Li2NiF4 (Imma) | r²SCAN+U | volume 10.1 Å³/atom